At the r2SCAN meta-GGA level, PbSiS2Se2 in C2 shows a transverse wave speed c_T in a polycrystalline solid of 1.498 km s⁻¹ and a Debye temperature from elastic wave velocities of 161.9 K.
At the DFT-LDA level, InGa2AlSb2As2 in Cm shows a transverse wave speed c_T in a polycrystalline solid of 2.532 km s⁻¹ and a Debye temperature from elastic wave velocities of 281.8 K.
According to GGA-PBEsol, the yttrium scandium indium sulfide YSc2In3S6 in C2/m has a transverse wave speed c_T in a polycrystalline solid of 2.595 km s⁻¹ and a Debye temperature from elastic wave velocities of 304.0 K.
At the GGA-PBEsol level, Al2Si2S3O3 in P1 shows a transverse wave speed c_T in a polycrystalline solid of 4.316 km s⁻¹ and a Debye temperature from elastic wave velocities of 588.9 K.
According to r2SCAN meta-GGA, the hafnium silicide HfSi in Cmcm has a transverse wave speed c_T in a polycrystalline solid of 3.137 km s⁻¹ and a Debye temperature from elastic wave velocities of 404.4 K.
At the SevenNet-0 (machine-learned potential) level, Ca4SeSF4 in C2/m shows a transverse wave speed c_T in a polycrystalline solid of 3.109 km s⁻¹ and a Debye temperature from elastic wave velocities of 390.8 K.
At the PET-OMAD-S (machine-learned potential) level, CaAl2Se3S in Ccc2 shows a transverse wave speed c_T in a polycrystalline solid of 2.340 km s⁻¹ and a Debye temperature from elastic wave velocities of 270.0 K.
At the SevenNet-l3i5 (machine-learned potential) level, Zr4Cu3PdAl4 in P2/m shows a transverse wave speed c_T in a polycrystalline solid of 2.949 km s⁻¹ and a Debye temperature from elastic wave velocities of 383.8 K.
According to GGA-PBEsol, CsClBr6 in R-3m has a transverse wave speed c_T in a polycrystalline solid of 0.965 km s⁻¹ and a Debye temperature from elastic wave velocities of 97.59 K.
According to GGA-PBEsol, the scandium indium yttrium nitride Sc2InYN4 in Cm has a transverse wave speed c_T in a polycrystalline solid of 4.444 km s⁻¹ and a Debye temperature from elastic wave velocities of 635.6 K.
According to GGA-PBEsol, the cesium lithium iodide Cs3Li2I5 in Imm2 has a transverse wave speed c_T in a polycrystalline solid of 1.206 km s⁻¹ and a Debye temperature from elastic wave velocities of 117.1 K.
At the MACE-MPA-0 (machine-learned potential) level, Ba2CaZn3O3S3 in R3 shows a transverse wave speed c_T in a polycrystalline solid of 2.272 km s⁻¹ and a Debye temperature from elastic wave velocities of 276.6 K.
According to GGA-PBEsol, Mg4SnSiO8 in F-43m has a transverse wave speed c_T in a polycrystalline solid of 4.382 km s⁻¹ and a Debye temperature from elastic wave velocities of 665.8 K.
At the GGA-PBEsol level, YNbS4 in P2/c shows a transverse wave speed c_T in a polycrystalline solid of 2.568 km s⁻¹ and a Debye temperature from elastic wave velocities of 311.4 K.
At the SevenNet-l3i5 (machine-learned potential) level, SrYAl2Ga2 in Imm2 shows a transverse wave speed c_T in a polycrystalline solid of 2.162 km s⁻¹ and a Debye temperature from elastic wave velocities of 259.8 K.
According to SevenNet-l3i5 (machine-learned potential), MgZn3TeS2Se in Amm2 has a transverse wave speed c_T in a polycrystalline solid of 2.105 km s⁻¹ and a Debye temperature from elastic wave velocities of 243.4 K.